Simulation summary

At the LDA level, Co₆Ni₂Si₃Ge [Pm, No. 6] shows an electronic density of states near the Fermi level (within about 0.4 eV) of 0.904 states/eV per atom, a spin polarization P close to the Fermi level of -21.76 % and a maximum atom-resolved spin moment of 0.633 μ_B.
According to GGA-PBE, the (11-20) surface of CdZn3S4 [P3m1] (7.8 Å film) has an E_vac − E_VBM of 6.2 eV.
At the PBE0@PBE level, a sheet of MoSeTe [P-3m1] (1 layer) shows a computed smallest direct gap of 2.638 eV.
At the PBEsol+U level, manganese monoselenide (MnSe) [R3̄m, No. 166] shows a maximum atom-resolved spin moment of 4.503 μ_B.
According to WC, In₃GaScAlN₆ [Cm, No. 8] (remark: doubtful: it includes the strain energy of another functional's geometry) has a formation energy per atom of -0.6 eV atom⁻¹.
According to rev-vdW-DF2, Pt₂SSe₃ [P2/m, No. 10] has an electronic density of states near the Fermi level (within about 0.4 eV) of 0.231 states/eV per atom.
According to GGA-PBEsol, the (112̄0) surface plane of AgInSn [P3m1, No. 156] (film 5.0 angstroms in thickness) has an average nearest-neighbour interatomic distance of 2.831 Å, a film thickness measured between the outermost atomic centers of 3.723 Å and a closest atom–atom distance of 2.819 Å.
According to GGA-PBE, the (0001) surface of CuZn3 [P63/mmc] (6.4 Å film) has an average nearest-neighbour interatomic distance of 2.694 Å, a film thickness measured between the outermost atomic centers of 4.724 Å and a closest atom–atom distance of 2.673 Å.
At the WC level, a thin (001)-oriented layer of magnesium monoxide (MgO) (around 10 angstroms thick, outermost magnesium swapped out for germanium) shows an E_vac − E_VBM of 5.0 eV.
According to GGA-PBE, Al₄B₂P₅N [P1, No. 1] has a volumetric mass density of 2.641 g/cm^3, an average nearest-neighbour interatomic distance of 1.945 Å, a lattice parameter a of 5.779 Å, a lattice parameter b of 6.072 Å, a lattice constant c of 6.139 Å and an average Al nearest-neighbor distance of 2.057 Å.
At the r²SCAN level, NaLi3Ta4O12 [R32] shows a formation energy per atom of -2.9 eV atom⁻¹.
At the PBE+D3(BJ) level, a two-dimensional crystal of Hf₃VSe₈ [C2/m, No. 12] (2-layer slab) (remark: doubtful) shows a WF of 5.3 eV.
According to MACE-MPA-0+D3(BJ) (machine-learned potential), SnGeS4 [I41/a] has a mean atomic volume of 24 Å³/atom.
According to GGA-PBE, a Ge dopant on a Ga site in ScInGa₂O₆ [P3̄m1, No. 164] (substituted fraction x = 1/6) (remark: doubtful: it includes the strain energy of another functional's geometry) has a substitution energy of 1.8 eV.
According to r²SCAN, the (100) surface plane of lautite (CuAsS) (film 16.9 angstroms in thickness) has an E_vac − E_VBM of 4.4 eV.
At the LDA level, the (110) surface plane of Cd₂SSe [P4/mmm, No. 123] (film 11.1 angstroms in thickness) (remark: doubtful: it includes the strain energy of another functional's geometry) shows an E_surf of 0.4 J/m2.
According to GGA-PBEsol, TaNbP₂ [Pc, No. 7] (remark: without LO-TO splitting) has a maximum zone-center phonon frequency (no LO-TO splitting) of 418 cm⁻¹.
According to WC, the (110) surface plane of WMoN [I4₁md, No. 109] (film 4.5 angstroms in thickness) has an electronic density of states near the Fermi level (within about 0.2 eV) of 0.974 states/eV per atom.
According to GGA-PBE, the (110) surface plane of Ba₃Sr [Fm3̄m, No. 225] (film 3.4 angstroms in thickness) (remark: doubtful) has an electronic density of states near the Fermi level (within about 0.2 eV) of 2.092 states/eV per atom.
At the HSE06@PBE level, a (110) film of Si2N2O (about 9 Å thick, with P for the outermost N) shows an E_vac − E_VBM of 6.4 eV.
At the r²SCAN level, O substituting for N (next to 3 Ta and 3 W) in TiTaWN3 [P3m1] (1 in 12) shows a lattice parameter a of 2.896 Å, a lattice constant c of 8.512 Å, a ⟨d⟩ from the doped site to its 6 NNs of 2.240 Å and an atomic volume change ΔΩ/Ω0 of 0.367 %.
At the r²SCAN level, the (100) surface plane of Mg₃Zn₂O₅ [C2/m, No. 12] (film 17.3 angstroms in thickness) shows an E_surf of 2.9 J/m2.
At the HSE level, the (101̄0) surface plane of Pb₆S₅Se [P3̄m1, No. 164] (film 7.3 angstroms in thickness) shows a computed smallest direct gap of 1.587 eV.
According to GGA-PBE, Ta4Nb4CP7 [Imm2] (remark: doubtful) has an electronic density of states near the Fermi level (within about 0.4 eV) of 0.358 states/eV per atom.